Formula	Symmetry	Functional	Atomic volume [Å3/atom]
Hf2Br6Cl	C2, no. 5	r2SCAN+rVV10	31.4